Formula	Space group	Method	V/N [A^3/atom]
HfZr₂N	Cmc2₁, orthorhombic	MACE-MPA-0 (machine-learned potential)	18